dicobalt hexacarbonyl tert-butylacetylene adsorbed on hydroxylated monoclinic HfO2(-111), with 2.3 terminal OH, 2.3 bridging OH and 2.3 H2O per nm², molecular adsorbate, areal density 0.76 nm⁻² / r²SCAN+rVV10 / deformation energy of the surface: 0.08 eV / deformation energy of the adsorbate: 0.09 eV / interaction energy of the deformed adsorbate and surface: -1.16 eV / nonlocal dispersion term of the adsorption energy: -0.72 eV
single Al adatom at a B-type step on Al(111) with 50% W in the edge row, at every other site / transition-state theory on RPBE with r²SCAN+rVV10's prefactor (remark: the same calculation in r2SCAN+rVV10 missed its lab check on barriers; the added element's arrangement is assumed; only a scale, as the barrier is under 3 kT) / rate per path of descending the step by a hop (25 °C): 1.5e+11 s⁻¹ / rate per path of descending the step by a hop (100 °C): 2.7e+11 s⁻¹ / rate per path of descending the step by a hop (250 °C): 5.3e+11 s⁻¹ / rate per path of descending the step by a hop (400 °C): 7.7e+11 s⁻¹
gas-phase dissociation PMe2Ph → PMe2 + Ph / CCSD(T)//ωB97X-D3(BJ) (remark: not checked against measurements) / bond dissociation energy at 0 K: 3.62 eV
splitting of Hf(NH)Br₃* into HfBr₃* + NH* on the mixed hafnium/nitrogen-terminated HfN(100) surface / harmonic transition-state theory on rev-vdW-DF2 (remark: this method missed its lab check on barriers; only an estimate, as no saddle converged) / log10 of the forward rate constant in s⁻¹ (200 °C): -13.2 / log10 of the forward rate constant in s⁻¹ (300 °C): -8.7 / log10 of the forward rate constant in s⁻¹ (400 °C): -5.6 / log10 of the backward rate constant in s⁻¹ (300 °C, per site at unit coverages): 10.6
Si, Oᵢ–Nᵢ center, M_tot = 1 μ_B at q = 0, M_tot = 0 μ_B at q = -1 / HISS (remark: one charge is never the lowest (negative U); such values missed their lab check) / vertical photoionization energy (electron release from charge -1): 0.35 eV / vertical emission energy if radiative (hole capture at charge -1): 1.07 eV
clean GaN(10-10) surface, ordered monolayer of the carboxylic acid C7H6O2 (R-COOH → RCOO* + H*, R = phenyl, H* on a surface anion), 4.06 × 10¹⁴ molecules/cm², 2 per cell / BEEF-vdW on rev-vdW-DF2 geometries (remark: this kind of calculation missed its lab check; such changes were mostly too negative) / change in work function on coating (the step in the vacuum level, with no band bending): -1.17 eV
α-cristobalite SiO2(101) with 4.9 single silanols per nm², O atom (in C12H21O5Ti; bonded to O and C; one of 2 alike) of the adsorbed product of the step O-Ti(C5Me5)(OMe)2* + O3 → O-Ti(OMe)2(C5Me5O3)* (earlier: Ti(C5Me5)(OMe)3 binds at O-H and loses OMe as MeOH), coverage 0.61 per nm² / PBEsol ΔSCF on r²SCAN+rVV10 geometries (remark: not checked against measurements; the product may have lower forms; less sure, as electrons probably drifted into a level that the hole pulls down) / core-level O 1s binding-energy shift (relative to O bonded to O in gaseous O3): -2.94 eV
NbAs in I41md, free-standing 1.13 nm thick (112) film, 10 atomic layers, unlike faces with the top one Nb-terminated, with 3.2 Cl atoms/nm² adsorbed in an ordered layer on the top face, 300 K, current along [11-1] / RPBE on rescaled r²SCAN geometries (remark: not checked against measurements; functionals differ widely on its moments; another spin state competes) / ballistic conductance per width: 2.85 G₀/nm / ballistic conductance per cross-sectional area: 0.194 ×10¹⁵ S/m² / ratio to the bulk's ballistic conductance per area: 6.07 / ratio to the bulk's conductivity (at the same constant relaxation time): 3.37 / share of the ballistic conductance in the majority spin channel: 52 % / ratio to the clean film's ballistic conductance (along the same crystal direction): 0.859
h-BN in P63/mmc, B on N's site next to B on N's site, at the measured lattice, charge +1, spin 1/2, about Cs symmetry, nucleus: B with 3 N at 1.40 to 1.43 Å, 3.83 Å from the atom with the most spin / HSE / quadrupole coupling eQVzz/h of ¹¹B: 3.91 MHz / field-gradient asymmetry η: 0.04 / net spin on the atom (in its Voronoi cell): 0.000 electrons / net s spin on the atom (in its PAW sphere): -0.001 electrons / net p spin on the atom (in its PAW sphere): -0.002 electrons
bare Co(0001) surface, C atom (in C5H16NSi2; bonded to 3 H and Si; one of 5 alike) of reacted SiMe3(NHSiMe3) (split into C5H16NSi2 (on Co) and CH3 (on Co)), areal coverage of 0.68 per square nanometer / r²SCAN on r²SCAN+rVV10 geometries (remark: other products may be lower) / Bader charge of C (ground state): -0.72 e / Bader charge of C (with the core hole, counting its charge): -1.39 e / adsorbate's gain of Bader electrons with the core hole (which overstates the charge transfer): 0.58 / range of the initial-state C 1s shifts over the like atoms (highest less lowest): 0.17 eV
bixbyite In2O3 in Ia-3, vacancy of In next to interstitial F, on the In site with 6 O neighbours at a mean 2.19 Å, net spin 2 μB at charge 0 and 1 μB at charge -1 / HSE (remark: the same atoms are lower as another defect; one charge is never the lowest (negative U)) / mass-weighted displacement ΔQ between the charge states (0/-1): 3.74 amu^½ Å / largest displacement of an atom between the charge states (0/-1): 0.43 Å
Pt(MeCp)Me3 adsorbed on bare Cu2O(111), coverage 0.81 per nm², intact / ωB97M-V//r²SCAN+rVV10 (remark: not checked against measurements; partly dissociated, with a bond stretched by over 18%) / adsorption energy (negative if bound): -1.58 eV
InP, Pd_{In} center, M_tot = 2 μ_B at q = +1, M_tot = 3 μ_B at q = 0 / HSE (remark: the same atoms are lower as another defect; the spin is unsure; such barriers missed their lab check, and real ones can be far lower) / classical capture barrier from the configuration-coordinate curves (electron capture at charge +1): 1.68 eV / Marcus capture barrier (hole capture at charge 0): 0.00 eV
C in Fd-3m, Ga on C's site, charge +1, spin 1, about C3v symmetry, nucleus: Ga with 4 C at 1.76 to 1.82 Å, part of the defect, 1.82 Å from the atom with the most spin / PBEsol on HSE06 geometries (remark: probably depends on the cell's size) / quadrupole coupling eQVzz/h of ⁶⁹Ga: -57.5 MHz / net spin on the atom (in its Voronoi cell): 0.113 electrons
aqueous conversion of [Au(C2HO4)(H2O)3]²⁺ (square planar, singlet, ligand bound by 1 carboxyl O, protonated at carboxyl O) to [Au(C2H2O4)(OH)(H2O)2]²⁺ (square planar, singlet, ligand bound by 1 carboxyl O, protonated at carboxyl O ×2), balanced by liquid water; ligand, in any protonation state: oxalate / r²SCAN-D4/SMD//B3LYP-D4 with no outer waters (remark: not checked against measurements) / standard Gibbs energy change at 25 °C: 9.1 kJ/mol
beta-Ga₂O₃ in #12, V_{O}–N_{O} center, O sites: CN = 3 to Ga, d_avg = 1.91 Å, and CN = 4 to Ga, d_avg = 2.01 Å, M = 0 μB (q = +1), 1 μB (q = 0), metastable at q = +1 / DD-r²SCAN (remark: one charge is never the lowest (negative U); one vibration describes it poorly; from an extrapolated curve; such barriers missed their lab check, and real ones can be far lower) / classical capture barrier from the configuration-coordinate curves (electron capture at charge +1): 0.18 eV / Marcus capture barrier (electron capture at charge +1): 0.08 eV
IrO₂ in #136, cleavage on the (100) plane, rutile-type, interlayer spacing 0.53 Å at the cleavage plane, O as the top layer of each surface / r²SCAN (remark: r2SCAN probably overstates the clean faces' magnetism) / traction (at a rigid opening of 1.4 Å): 14.9 GPa / traction (at a rigid opening of 1.9 Å): 5.97 GPa / traction (at a rigid opening of 2.6 Å): 1.70 GPa / traction (at a rigid opening of 3.6 Å): 0.30 GPa
a-InGaZnO (In:Ga:Zn = 1:1:4), O atom (bonded to 1 In, 2 Ga and 1 Zn; 2.59 Å from the defect) at interstitial H (charge -1; as H on metal; nearest metals Zn at 1.6 Å, Ga at 2.2 Å, Ga at 2.6 Å, Ga at 3.0 Å and Zn at 3.1 Å) / LAK on r²SCAN geometries (remark: such values missed their lab check; a learned potential made the glass; usually not the lowest form at this charge; includes a lasting rearrangement of the glass; the sign means little, as η is near 1) / quadrupole coupling C_Q of ¹⁷O: 2.03 MHz
diffusion of the substitutional Zn–V_Al complex along the [1-10]-axis Σ3 (112) symmetric tilt grain boundary of IrAl (CsCl type) / RPBE (remark: not checked against measurements) / migration barrier (along [1-10]): 1.96 eV / migration barrier (along [11-1]): 2.73 eV / migration barrier in the easiest direction minus the bulk's: -0.32 eV / migration barrier in the easiest direction minus the bulk's, plus the segregation energy: 0.03 eV
α-GeSe in #62, I_{Se} center / DD-RSH-CAM (remark: this charge state isn't settled) / distance from the I atom to its nearest neighbour, Ge (charge +1): 2.81 Å / displacement of the I atom from the lattice site (charge +1): 0.06 Å / distance from the I atom to its nearest neighbour, Ge (charge -1): 2.75 Å / displacement of the I atom from the lattice site (charge -1): 0.05 Å
subsurface interstitial F under the Mo(100) surface, 1.3 F atoms/nm², most stable site up to 2.15 Å deep / RPBE on rescaled rev-vdW-DF2 geometries (remark: the same calculation in rev-vdW-DF2 missed its lab check on pure metals) / absorption energy (F taken from gaseous HF minus ½ H2, negative if exothermic): 4.11 eV / energy relative to F on the surface: 5.54 eV
theta-Al₂O₃, N_{O}–Hf_{Al} center, ground-state configuration in each charge state / HSE (remark: the supercell may bias an open shell's anisotropy; not checked against measurements) / slope of the formation energy with tensile biaxial strain in the (001) plane (charge -1, Fermi level at the valence band top): -337 meV/% / slope of the formation energy with tensile strain under uniaxial stress along [100] (charge -1, Fermi level at the valence band top): -103 meV/%
the gas-phase abstraction Ta((CH3)3CN)(N(CH3)2)3 + OH → Ta(CH3C(CH2)(CH3)N)(N(CH3)2)3 + H2O / transition-state theory with Eckart tunneling on ωB97M-V//ωB97X-D3(BJ) (remark: not checked against measurements; overstated, as the saddle lies below the reactants; the pair may be trapped as a complex) / log10 of the reaction probability per collision (100 °C, high-pressure limit): -3.1 / log10 of the reaction probability per collision (200 °C, high-pressure limit): -3.3 / log10 of the reaction probability per collision (300 °C, high-pressure limit): -3.4 / log10 of the reaction probability per collision (400 °C, high-pressure limit): -3.4
clean RuAl(110) surface with an adsorbed Sn_3 cluster, without surface reaction / GGA-PBEsol (remark: the same calculation in r2SCAN+rVV10 missed its lab check) / energy of the heaped or upright form less the flat-lying form: 1.90 eV
reaction CrO₂Cl₂(g) + Si₂Cl₆(g) → CrO₂(SiCl₃)Cl(g) + SiCl₄(g) / transition-state theory with Eckart tunneling on r²SCAN-D4//ωB97X-D3(BJ) (remark: not checked against measurements) / log10 of the rate constant in cm³ molecule⁻¹ s⁻¹ (100 °C, high-pressure limit): -46.2 / log10 of the rate constant in cm³ molecule⁻¹ s⁻¹ (200 °C, high-pressure limit): -39.7 / log10 of the rate constant in cm³ molecule⁻¹ s⁻¹ (300 °C, high-pressure limit): -35.5 / log10 of the rate constant in cm³ molecule⁻¹ s⁻¹ (400 °C, high-pressure limit): -32.4
amorphous InGaZnO4 with 6.9 OH per nm², surface Ga atom (bonded to 3 O, and to N of the adsorbate; 1.1 Å below the adsorbate-free surface's top heavy atom) beside intact adsorbed SiH2(NEt2)2, coverage 0.43 per nm² / r²SCAN ΔSCF on r²SCAN+rVV10 geometries (remark: its lab check passed, but had no case like this; one small patch, and a learned potential made the glass; the surface is metastable, as it has a lower form; at best metastable, as a reacted form is lower; a bond of the surface opens) / core-level Ga 2p3/2 binding-energy shift (relative to the substrate's own line): 0.50 eV / initial-state part of the Ga 2p3/2 shift (relative to the substrate's own line): 0.30 eV / final-state (screening) part of the Ga 2p3/2 shift (relative to the substrate's own line): 0.20 eV
bare (0001) β-Si₃N₄, C atom (bonded to 2 H, O and C; C-O 1.41 Å, C-C 1.51 Å; one of 2 alike) of intact adsorbed Si(OEt)4, areal coverage of 0.67 per square nanometer / PBEsol ΔSCF on r²SCAN+rVV10 geometries (remark: not checked against measurements; the surface is metastable, as it has a lower form; partly dissociated, with a bond stretched by over 18%) / core-level C 1s binding-energy shift (relative to C bonded to 2 H, O and C in gaseous Si(OEt)4): 0.45 eV
TiSi in #62, I diffusing interstitially, I on the Si site with that atom kicked out in the ground state, along the fastest diffusion direction, [100], HI and H₂ at 1 bar each, assuming a dilute solution and no compound formation / RPBE + harmonic transition-state theory on rescaled r²SCAN geometries and vibrations (remark: not checked against measurements; the lowest interstitial has a host atom off its site, which may take a high barrier to reach; in the undisturbed crystal it would dissolve less, bind to vacancies much more strongly and perhaps move faster; the small cell strains the interstitial, raising its energy; the small cell strains the saddle, raising its energy; one saddle of the network is mostly a move of host atoms, with an assumed prefactor) / log10 of the permeability in atoms/(m s) (100 °C): -117.8 / log10 of the permeability in atoms/(m s) (400 °C): -57.7 / log10 of the permeability in atoms/(m s) (800 °C): -29.8
CH₃OH* → CH₂OH* + H* on Ir(111) already carrying 7.8 × 10¹⁴ CO/cm², periodic surface cell of 1.03 square nanometres / RPBE//rev-vdW-DF2 (remark: the layer rearranges into a higher form than its reference, and a lower one may exist) / reverse activation barrier from the separately adsorbed products: 0.94 eV / energy of the transition state relative to the gas-phase reactant: 1.89 eV / energy of the transition state less that on the clean surface, both relative to the gas: 1.19 eV
intermediate in the aqueous cleavage of the Si-H bond of Si-H on the dimer of a nine-atom cage cut from Si(100) and capped with H (a cluster model of silicon) by F⁻, 3 further explicit waters, etchant at 1 mol/L, associative path; at this point: adduct / B3LYP-D4/C-PCM / Si-H distance (bond to the leaving group): 1.493 Å / Si-F distance (new bond): 1.930 Å / angle between the new bond and the bond to the leaving group: 86 degrees
Pb2ZrTiO6 in R3m, Fe on Zr's site, with the pure elements as reservoirs / HSE (remark: a hybrid suits this metal reservoir poorly; not checked against measurements) / formation energy with Fermi level in mid gap: 5.60 eV / most stable charge with Fermi level in mid gap: -1 e / formation energy with Fermi level at valence band top (charge +1): 6.69 eV / formation energy with Fermi level at valence band top (charge -1): 7.56 eV / formation energy with Fermi level at valence band top (charge -2): 10.00 eV / formation energy with Fermi level at valence band top (charge -3): 13.26 eV
non-crystalline In-Zn oxide of metal composition In:Zn = 5:1, In atom (bonded to 5 O; 3.76 Å from the defect) at an O vacancy (charge 0; the missing O was bonded to 4 In; nearest metals In at 1.9 Å, In at 2.3 Å, In at 2.5 Å, In at 2.7 Å and Zn at 3.1 Å) / HSE06 on r²SCAN geometries (remark: such values missed their lab check, which had only other elements; a learned potential made the glass; it may ionize in a larger cell) / quadrupole coupling C_Q of ¹¹⁵In: -124 MHz